Calculated properties

compound  symmetry  method  volume [A^3/atom]
La5As4S  I4/mmm  r2SCAN meta-GGA  29